Computed values

α-cristobalite SiO2(101) with 4.9 single silanols per nm², after replacing 4.9 OH per nm² by Cl, 1.63 nm² cell / r²SCAN+rVV10 / back bonds broken per computational cell: 0.0
clean (110) surface of molybdenum, Hf atom (bonded to 3 N and 5 C) of intact adsorbed HfCp(NMe2)3, coverage = 0.89/nm2 / PBEsol ΔSCF on r²SCAN+rVV10 geometries (remark: its lab check passed, but had no case like this; its calibration, in a metal, may not carry over; less sure for a transition metal in a compound) / Hf 4f7/2 core-level binding energy relative to E_F (calibrated against one experimental peak): 15.54 eV
bare (110) face of RuAl, Cl atom (bonded to Si, and to Ru of the surface) of intact adsorbed SiH3Cl, coverage = 1.00/nm2 / RPBE ΔSCF on r²SCAN+rVV10 geometries (remark: not checked against measurements; at best metastable, as a reacted form is lower) / BE(Cl 2p3/2) + Φ(adsorbate-free surface) − BE(Cl 2p3/2, Cl bonded to Si in SiH₃Cl gas): -1.41 eV
gaseous Ir(chd)⁻, triplet, anion of: (1,3-cyclohexadiene)iridium / PBE0-D3(BJ)//ωB97X-D3(BJ) / electronic energy of the singlet state with respect to the triplet state: 0.27 eV
C (Fd-3m), Hᵢ defect, total spin moment of 0 μB in the +1 charge state and 1 μB in the 0 charge state / HSE06 hybrid DFT (remark: such energies were too low in their lab check) / vertical photoluminescence energy for electron capture at charge +1: 2.54 eV / vertical excitation energy from the defect level to the CBM, initial charge state 0: 4.00 eV / vertical emission energy for radiative hole capture at charge state 0: 1.30 eV / vertical photoionization energy for hole emission from charge state +1: 2.76 eV
O-site F dopant in amorphous InGaZnO (In/Ga/Zn = 1/4/1), at an O site with original bond lengths of 1.83 and 1.87 Å (Ga–O) and 2.25 Å (In–O) / DD-PBE0 (remark: a learned potential made the glass; not checked against measurements; one site in one model) / charge-state transition level (+/-) under the CBM: -0.17 eV
amorphous In-Zn oxide (In:Zn = 5:1), O atom (bonded to 2 In and 2 Zn; 3.80 Å from the defect) at an O vacancy (charge +2; the missing O was bonded to 3 In and 1 Zn; nearest metals Zn at 2.5 Å, In at 2.6 Å, In at 2.7 Å, In at 2.7 Å and In at 3.0 Å) / LAK on r²SCAN geometries (remark: such values missed their lab check; a learned potential made the glass) / ¹⁷O QCC (C_Q): -3.03 MHz
rutile TiO₂(110) after chlorination to a terminal Cl density of 2.6/nm² and a bridging Cl density of 2.6/nm², etch step *TiCl + HCl(g) → *TiCl-Cl + H (on 1 O) (HCl splitting its H-Cl bond), periodic surface cell, 1.15 nm² in area / HSE06-D3(BJ)//r²SCAN+rVV10 (remark: not checked against measurements; includes the strain of a crowded layer; other bonds change too; sensitive to the slab's thickness; the product isn't quite the equation's) / E(product) − E(separated reactants): -1.08 eV
Si at the Σ3 (112)[1-10] symmetric tilt grain boundary in fcc Cu, one solute atom per 0.63 nm² / RPBE (remark: only its sign in r2SCAN was checked against measurements) / Δ(2γ_int) per solute atom in the Rice-Wang model, solute in the as-cleaved position (negative = embrittling): -0.11 eV
atomic S adsorbed on Si(111), with one H on each top Si atom, coverage 0.87 per nm² / r²SCAN+rVV10 (remark: at best metastable, as a reacted form is lower in r2SCAN+rVV10; a bond of the surface opens) / shortest S_ads–Si_surf bond distance: 2.10 Å
Al₇GaN₈ (Cm), Znᵢ defect, atomically ordered alloy / DD-RSH-CAM (remark: a charge may not be stable; a lower state may be missing; this method missed its lab check) / charge-state transition level (0/2-) referenced to the VBM: 5.73 eV / charge-state transition level (0/2-) under the CBM: 0.26 eV
polar Pca2₁ phase of ZrO₂ with 3.12 cat.% Ca and compensating vacancies on 1.56% of O sites, (111) film, ε_xx = ε_yy = +1%, single SQS cell (Zr₃₁CaO₆₃) / r²SCAN+rVV10 (remark: not checked against measurements) / lattice parameter a: 5.296 Å / lattice constant b: 5.087 Å / c-axis length: 5.117 Å
bixbyite In2O3 (Ia-3), vacancy of In, charge -2, spin 1/2, on the In site with 6 O at a mean 2.19 Å, about C1 symmetry, nucleus: O with 4 In at 2.17 to 2.26 Å, 2.73 Å from the atom with the most spin / HSE06 hybrid DFT (remark: this charge is never the stable one) / p contribution to the site's PAW-sphere spin magnetisation: 0.044 electrons
aqueous conversion of [Mn(H2O)6]²⁺ (octahedral, sextet) to [Mn(H2O)7]²⁺ (capped trigonal prismatic, sextet), atom balance closed with H2O(liq) / LC-ωPBE-D3(BJ)/SMD//B3LYP-D4 with no outer waters (remark: not checked against measurements) / standard-state Gibbs free energy change (25 °C): 22.6 kJ/mol
bare Ru(0001), reaction Hf(NMe2)4 → C8H23HfN4* + H* (by C-H scission; Hf(NMe2)4 = tetrakis(dimethylamido)hafnium) at a full inhibitor layer of butanethiol (bound by BuSH → C4H9S* + ½ H2; 5.7 per nm²), 1.57 nm² cell, gas at 10 Pa / transition-state theory on r²SCAN+rVV10 (remark: not checked against measurements; a surface atom is drawn up, over an unknown barrier; from a constrained structure, not a true saddle; with estimated vibrations) / Arrhenius activation energy of the reaction from the adsorbed state at 250 °C: 4.83 eV / log10(ν / s⁻¹) of the reaction out of the adsorbed state at 250 °C: 8.6 / log10(k/s⁻¹) from the adsorbed state at 250 °C: -37.9 / log10 of the reaction probability per surface collision at 250 °C: -52.5
cubic Y₂O₃, Pt_{Y} defect, 24d site, 6-fold O coordination, mean distance 2.28 Å / HSE06 hybrid DFT (remark: a charge may not be stable; the carriers may be the host's own) / q_max (stable charge states): 3 e
CuAl2 (I4/mcm), free-standing 0.57 nm thick (110) film, 5 atomic layers, both faces Al-terminated and cut 1.35 Å above the next Al layer, 300 K, current along [1-1-1] / r2SCAN meta-GGA (remark: not checked against measurements) / ballistic conductance normalised to width: 7.73 G₀/nm / ballistic conductance per unit cross-sectional area: 1.06 ×10¹⁵ S/m² / conductance per unit cross section relative to bulk in the ballistic limit: 1.11 / fraction of bulk conductivity at the same constant scattering time: 0.748
Ta(CH₃)₃Cl₂ + AlH₃ → TaH(CH₃)₂Cl₂ + AlH₂(CH₃) (gas-phase ligand exchange) / transition-state theory with Eckart tunneling on ωB97M-V//ωB97X-D3(BJ) (remark: not checked against measurements; one step's saddle wasn't found in DFT; overstated, as the saddle lies below the reactants) / decadic logarithm of the reaction rate constant in cm³ per molecule per second at 100 °C in the high-pressure limit: -9.4 / decadic logarithm of the reaction rate constant in cm³ per molecule per second at 200 °C in the high-pressure limit: -9.6 / decadic logarithm of the reaction rate constant in cm³ per molecule per second at 300 °C in the high-pressure limit: -10.0 / decadic logarithm of the reaction rate constant in cm³ per molecule per second at 400 °C in the high-pressure limit: -10.4
polar Pca2₁ phase of Hf₀.₅Zr₀.₅O₂ with 3.12 cat.% Be and compensating vacancies on 1.56% of O sites, fully relaxed, one Zr₁₆Hf₁₅BeO₆₃ special quasirandom structure (SQS), single-domain, x_1 along the long axis and x_3 along P, with P referenced to fluorite / HSE06 hybrid DFT (remark: not checked against measurements) / d33: -1.4 pm/V / d31: -3.6 pm/V / d32: -2.0 pm/V / d15: -3.3 pm/V / d24: 6.7 pm/V / film piezoelectric modulus d33,f under substrate clamping, along c: -2.99 pm/V
amorphous InGaZnO4 (cooled at 270 K/ps), O atom (bonded to 1 In and 2 Ga at 1.86 to 2.12 Å), defect-free, quenched sample 6 / HSE06 on r²SCAN geometries (remark: such values missed their lab check; a learned potential made the glass) / ¹⁷O QCC (C_Q): 5.77 MHz
gaseous SiMe3(dmae), name: (2-dimethylaminoethoxy)trimethylsilane / r²SCAN-D4//ωB97X-D3(BJ) (remark: not checked against measurements) / IP_vert: 7.88 eV / adiabatic ionization potential: 7.06 eV
2H-MoTe₂ (P63/mmc) with a substitutional Re_Mo density of 5.4×10²⁰ cm⁻³ (4.17% of the Mo sublattice), bulk layered crystal, periodic array of neutral dopants, at the undoped r2SCAN+rVV10 lattice, site symmetry mm2, no spin-orbit coupling / r²SCAN on r²SCAN+rVV10 geometries (remark: not checked against measurements; another form is close in energy, and other methods may prefer it) / VBM shift upon doping, with host-core alignment: -0.023 eV / valence-band-edge spectral weight after doping: 98 % / fraction of the valence band edge state on rhenium: 4.2 % / valence band edge spin splitting (minority minus majority): 0.034 eV / doping-induced conduction band edge shift (aligned at the host cores): -0.018 eV / spectral weight retained by the conduction band edge: 89 %
antipolar orthorhombic (Pbca) HfO₂ doped with 3.12 cat.% Ti, zero stress, one Hf₃₁TiO₆₄ special quasirandom structure (SQS) / r2SCAN meta-GGA (remark: not checked against measurements) / calculated band gap (counting any defect levels): 3.43 eV
Rh₂Si (Pnma), Rhᵢ defect, lowest-energy non-dumbbell interstitial found, in an open site / PBEsol + dilute-defect thermodynamics with r²SCAN vibrations (remark: not checked against measurements) / log10 c_eq (per lattice site) at 400 °C, stoichiometric composition: -29.0 / log10 of the equilibrium defect concentration per lattice site at 400 °C with 0.2 at.% excess Rh: -26.1 / log10 of the equilibrium defect concentration per lattice site at 400 °C with 0.2 at.% excess Si: -33.9